{"compound": "interstitial O near the interface of SiO2 on 4H-SiC(11-20)", "system": "1.0 Å into the amorphous SiO2 from interface 2, bonded to 2 Si at charge +2, bonded to 2 Si at charge -2", "method": "HISS", "remark": "one site in one model; shallow levels aren't counted; includes a wider rearrangement of the stack; its rebonding leaves an atom further out short of a bond; the defect moves or rebonds away from this site; its depth differs with its charge", "favoured charge state with the Fermi energy at the 4H-SiC VBM [e]": 2, "stable charge state for E_F at the 4H-SiC conduction band minimum [e]": -2}